DFT results

Within r2SCAN+rVV10, a free-standing (101) film of 6 cation layers cut from tetragonal (P42/nmc) Hf0.5Zr0.5O2 (indexed on a 3.6 × 3.6 × 5.2 Å cell, Hf and Zr in alternate planes, bare, doped with 1 Ta for Hf and 1 N for O per 45 Å² cell, dopants in the outermost cation layer) (remark: this method missed its lab check; the doped film is only metastable; the doped film is only metastable with the dopants in the middle) is found to have a segregation energy from the film's middle (negative if favorable) of -0.366 eV per Ta.
cubic BN (F-43m) with a 3.12% Si fraction on the N sublattice (2.7×10²¹ cm⁻³) (periodic array of neutral dopants, at the undoped r2SCAN lattice, site symmetry 3m, no spin-orbit coupling) was studied in TASK on r2SCAN geometries (remark: not checked against measurements; another form is close in energy, and other methods may prefer it), where its share of the conduction band edge on Si equals 4.3 % and its spin splitting of the conduction band edge (minority minus majority) equals 0.056 eV.
the gas-phase Ir(C2H4)(acac) + SiH2Cl2 oxidative addition yielding Ir(SiH2Cl)(C2H4)(acac)Cl (acac: acetylacetonate) was studied in PBE0-D3(BJ)//ωB97X-D3(BJ) (remark: the same calculation in ωB97M-V missed its lab check on transition metals' reaction enthalpies), where its reaction enthalpy at 298 K equals -195.9 kJ/mol.
Within PBEsol on rescaled r2SCAN geometries, the H–H interstitial–interstitial complex in molybdenum (Mo) (space group Im-3m) (108-site supercell, 2.75 Å apart, sharing 1 host neighbour, each H beside 4 Mo) (remark: not checked against measurements) is found to have a binding energy (positive if they attract) of 0.009 eV.